K2MgH4 [I4/mmm] by r2SCAN → 3p orbital population per K atom (occupied states) 6.0, barycentre of the filled part of the K 3p band referenced to the valence band edge E_v -12.83 eV, 1s orbital population per H atom (occupied states) 1.6, barycentre of the filled part of the H 1s band referenced to the valence band edge E_v -1.26 eV
monoclinic BaSiAs2 [C2/c] by r²SCAN+rVV10 → 5p orbital population per Ba atom (occupied states) 6.0, barycentre of the filled part of the Ba 5p band referenced to the valence band edge E_v -13.42 eV, 3p orbital population per Si atom (occupied states) 2.5, 4s orbital population per As atom (occupied states) 1.7, barycentre of the filled part of the As 4s band referenced to the valence band edge E_v -10.18 eV, 4p orbital population per As atom (occupied states) 4.2
orthorhombic ScPtZn2 [Pmmn] by r2SCAN → 3d orbital population per Sc atom (occupied states) 2.2, occupied Sc 3d band center relative to the Fermi level -2.37 eV, 5d orbital population per Pt atom (occupied states) 9.1, occupied Pt 5d band center relative to the Fermi level -3.63 eV, 3d orbital population per Zn atom (occupied states) 9.9, occupied Zn 3d band center relative to the Fermi level -7.56 eV
orthorhombic Ce3Ag4Ge4 [Immm] by r2SCAN → 5d orbital population per Ce atom (occupied states) 2.2, occupied Ce 5d band center relative to the Fermi level -2.40 eV, 4f orbital population per Ce atom (occupied states) 1.2, occupied Ce 4f band center relative to the Fermi level -0.31 eV, 4d orbital population per Ag atom (occupied states) 9.7, occupied Ag 4d band center relative to the Fermi level -5.15 eV
tetragonal Ba4Bi3CuO12 [I4/mmm] by r²SCAN+U → 3d orbital population per Cu atom (occupied states) 9.3, occupied Cu 3d band center relative to the Fermi level -3.33 eV, 2p orbital population per O atom (occupied states) 5.1, occupied O 2p band center relative to the Fermi level -2.78 eV
tetragonal La2Au4Ga3Sn [P-4m2] by r2SCAN → 5d orbital population per La atom (occupied states) 2.1, occupied La 5d band center relative to the Fermi level -2.43 eV, 4f orbital population per La atom (occupied states) 0.2, occupied La 4f band center relative to the Fermi level -1.89 eV, 5d orbital population per Au atom (occupied states) 9.5, occupied Au 5d band center relative to the Fermi level -5.13 eV
monoclinic V3(PO4)4 [P2_1/c] by r²SCAN+U → 3d orbital population per V atom (occupied states) 2.9, barycentre of the filled part of the V 3d band referenced to the valence band edge E_v -3.90 eV, 3p orbital population per P atom (occupied states) 1.0, barycentre of the filled part of the P 3p band referenced to the valence band edge E_v -6.32 eV, 2p orbital population per O atom (occupied states) 5.0, barycentre of the filled part of the O 2p band referenced to the valence band edge E_v -4.07 eV
orthorhombic Ca11Pd4Ag9 [Cmmm] by r2SCAN → 4d orbital population per Pd atom (occupied states) 9.7, occupied Pd 4d band center relative to the Fermi level -2.92 eV, 4d orbital population per Ag atom (occupied states) 9.9, occupied Ag 4d band center relative to the Fermi level -4.92 eV
hexagonal ScRhAs [P-62m] by r2SCAN → 4p orbital population per As atom (occupied states) 3.8, occupied As 4p band center relative to the Fermi level -4.53 eV
hexagonal ordered Ta2In0.5Al0.5C [P-6m2] by r2SCAN → 3p orbital population per Al atom (occupied states) 2.2, occupied Al 3p band center relative to the Fermi level -3.52 eV, 2p orbital population per C atom (occupied states) 3.2, occupied C 2p band center relative to the Fermi level -5.38 eV
hexagonal Zr3CuAu2Al3 [P-62m] by r2SCAN → 3p orbital population per Al atom (occupied states) 2.6, occupied Al 3p band center relative to the Fermi level -3.37 eV
Sr2Pd4AgGa3 [P-4m2] by r2SCAN → 4p orbital population per Ga atom (occupied states) 2.3, occupied Ga 4p band center relative to the Fermi level -2.67 eV
tetragonal Ba2Sr4Sb3F2 [I4/mmm] by r²SCAN+rVV10 → 5p orbital population per Ba atom (occupied states) 6.0, occupied Ba 5p band center relative to the Fermi level -15.05 eV, 5s orbital population per Sb atom (occupied states) 1.8, occupied Sb 5s band center relative to the Fermi level -9.66 eV, 5p orbital population per Sb atom (occupied states) 4.9, occupied Sb 5p band center relative to the Fermi level -2.84 eV
Mg2Pd5SnSi2 [P4/mbm] by r2SCAN → 4d orbital population per Pd atom (occupied states) 9.4, occupied Pd 4d band center relative to the Fermi level -3.85 eV, 5s orbital population per Sn atom (occupied states) 1.4, occupied Sn 5s band center relative to the Fermi level -8.19 eV, 5p orbital population per Sn atom (occupied states) 2.9, occupied Sn 5p band center relative to the Fermi level -3.59 eV
LaFe5Ga7 [Imm2] by r2SCAN → 5d orbital population per La atom (occupied states) 2.6, occupied La 5d band center relative to the Fermi level -2.81 eV, 4f orbital population per La atom (occupied states) 0.2, occupied La 4f band center relative to the Fermi level -1.87 eV, 3d orbital population per Fe atom (occupied states) 6.7, occupied Fe 3d band center relative to the Fermi level -2.65 eV
triclinic AgBi2NpO8 [P-1] by r2SCAN → 6d orbital population per Np atom (occupied states) 1.7, barycentre of the filled part of the Np 6d band referenced to the valence band edge E_v -4.15 eV, 5f orbital population per Np atom (occupied states) 3.6, barycentre of the filled part of the Np 5f band referenced to the valence band edge E_v -2.55 eV, 2p orbital population per O atom (occupied states) 4.7, barycentre of the filled part of the O 2p band referenced to the valence band edge E_v -2.89 eV
orthorhombic Zr2RhAs [Amm2] by r2SCAN → 4p orbital population per As atom (occupied states) 3.8, occupied As 4p band center relative to the Fermi level -4.34 eV
monoclinic Pt3Sn2Ge2 [C2/m] by r2SCAN → 4s orbital population per Ge atom (occupied states) 1.6, occupied Ge 4s band center relative to the Fermi level -8.90 eV, 4p orbital population per Ge atom (occupied states) 2.6, occupied Ge 4p band center relative to the Fermi level -4.09 eV
tetragonal MgVIr2 [P4/mmm] by r2SCAN → 3d orbital population per V atom (occupied states) 3.8, occupied V 3d band center relative to the Fermi level -2.83 eV, 5d orbital population per Ir atom (occupied states) 8.2, occupied Ir 5d band center relative to the Fermi level -3.18 eV
Sc4Ru5Sn [P4/mmm] by r2SCAN → 5p orbital population per Sn atom (occupied states) 2.5, occupied Sn 5p band center relative to the Fermi level -3.90 eV
orthorhombic Ba2RhIrSn4 [Amm2] by r2SCAN → 5p orbital population per Ba atom (occupied states) 6.0, occupied Ba 5p band center relative to the Fermi level -13.86 eV, 4d orbital population per Rh atom (occupied states) 8.6, occupied Rh 4d band center relative to the Fermi level -2.21 eV, 5d orbital population per Ir atom (occupied states) 8.3, occupied Ir 5d band center relative to the Fermi level -2.38 eV
orthorhombic C10H14N8O5 [Pmmn] by r²SCAN+rVV10 → 2p orbital population per N atom (occupied states) 3.6, barycentre of the filled part of the N 2p band referenced to the valence band edge E_v -4.86 eV
monoclinic KCuAu2S2 [C2/m] by r²SCAN+rVV10 → 3p orbital population per S atom (occupied states) 4.8, barycentre of the filled part of the S 3p band referenced to the valence band edge E_v -3.90 eV
tetragonal Ba2Au2In [P4/mbm] by r2SCAN → 5p orbital population per Ba atom (occupied states) 6.0, occupied Ba 5p band center relative to the Fermi level -13.94 eV, 5d orbital population per Au atom (occupied states) 9.8, occupied Au 5d band center relative to the Fermi level -4.54 eV, 5s orbital population per In atom (occupied states) 1.7, occupied In 5s band center relative to the Fermi level -4.95 eV